Simulation summary

r2SCAN meta-GGA gives cubic ruthenium monosilicide [Pm-3m, #221] (under a constant hydrostatic tension of 2 GPa, in tension along [111], other stresses relaxed, stress and strain counted from the hydrostatic state) a strain enthalpy at 1% tensile strain of 0.7 meV per atom, a strain enthalpy at 2.5% tensile strain of 4.7 meV per atom and a strain enthalpy at 5% tensile strain of 18.6 meV per atom.

r2SCAN meta-GGA predicts that hexagonal tungsten monocarbide [P-6m2, #187] (WC-type structure, under a constant hydrostatic pressure of 4 GPa, in tension along [2-1-10], other stresses relaxed, stress and strain counted from the hydrostatic state) has a strain enthalpy at 1% tensile strain of 2.0 meV per atom, a strain enthalpy at 2.5% tensile strain of 12.4 meV per atom, a strain enthalpy at 5% tensile strain of 46.8 meV per atom, a strain enthalpy at 7.5% tensile strain of 99.2 meV per atom, a strain enthalpy at 10% tensile strain of 167.1 meV per atom and a strain enthalpy at 12.5% tensile strain of 246.6 meV per atom.

r2SCAN meta-GGA predicts that cubic scandium trialuminide [Pm-3m, #221] (L12 structure, under a constant hydrostatic pressure of 4 GPa, in tension along [111], other stresses relaxed, stress and strain counted from the hydrostatic state) has a strain enthalpy at 1% tensile strain of 1.1 meV per atom, a strain enthalpy at 2.5% tensile strain of 6.8 meV per atom, a strain enthalpy at 5% tensile strain of 25.6 meV per atom, a strain enthalpy at 7.5% tensile strain of 53.8 meV per atom, a strain enthalpy at 10% tensile strain of 89.6 meV per atom and a strain enthalpy at 12.5% tensile strain of 131.7 meV per atom.

r2SCAN meta-GGA gives Ru [Fm-3m] (under a constant hydrostatic pressure of 8 GPa, in tension along [100], other stresses relaxed, stress and strain counted from the hydrostatic state) a strain enthalpy at 1% tensile strain of 1.4 meV per atom, a strain enthalpy at 2.5% tensile strain of 8.9 meV per atom, a strain enthalpy at 5% tensile strain of 35.2 meV per atom and a strain enthalpy at 7.5% tensile strain of 79.2 meV per atom.